DFT results

Crystal	Space group	Functional	ε′(633 nm)	Imaginary dielectric function ε_2(633 nm)
LaHfPt2Al	I-4m2	r²SCAN	-4.6	14
ordered Mg3In0.8Al0.2	P4/mmm	r²SCAN	-28	16
Ti4InGeC2	P-6m2	r²SCAN	4.1	19
V6WMo5	Immm	r²SCAN	-0.50	27
SrCu3Rh4O12	Im-3	r2SCAN+U	11	6.5
TaNiRuPd	Pmmm	r²SCAN	7.1	45
CuIn2Se3S	P1	r2SCAN+rVV10	5.0	0.99
Ca3Ag4Al7	C2/m	r²SCAN	-11	23
ZrIr4Zn2Ge	P4/mmm	r²SCAN	4.6	18
Y4GaI5	C2/m	r2SCAN+rVV10	4.2	6.3
Y2Cu2Al3	C2/m	r²SCAN	-3.5	21
AgZn5	Amm2	r²SCAN	-14	39